Simulation summary

## bare monoclinic HfO2(001), intact adsorbed H2O, coverage 0.95 per nm²
r2SCAN on r2SCAN+rVV10 geometries results
remark: the surface is metastable, as it has a lower form; at best metastable, as a reacted form is lower
adsorption-induced vacuum level shift ΔE_vac (relative to the surface without adsorbate): -0.51 eV

## (0001)-oriented α-Al2O3 with its surface hydroxylated to 15.3 bridging OH per nm², reacted atomic F (turned into HF (with H from the slab, with no bond to the surface)), coverage = 0.73/nm2
r2SCAN on r2SCAN+rVV10 geometries results
remark: other products may be lower
adsorption-induced vacuum level shift ΔE_vac (relative to the surface without adsorbate): 0.67 eV

## (101)-oriented α-cristobalite SiO2 with a single-silanol surface concentration of 4.9 × 10¹⁴ cm⁻², adsorbed product of the step O-Ru(EtCp)* + H2O + H2O → O-Ru(OH)* + EtCpH + H2O (earlier: Ru(EtCp)(dmpd) binds at O-H and loses dmpd as Hdmpd; dmpd = 2,4-dimethylpentadienyl), coverage = 0.61/nm2
r2SCAN on r2SCAN+rVV10 geometries results
remark: the product may have lower forms
adsorption-induced vacuum level shift ΔE_vac (relative to the surface without adsorbate): -0.35 eV